Task: estimate the DFT-LDA result for a neutral Tl-on-Ba antisite in Ba2TlPCl2 (P-6m2) (24-atom cell, from the pure elements) (remark: doubtful: it includes the strain energy of another functional's geometry).
Answer: energy of formation 1.95 eV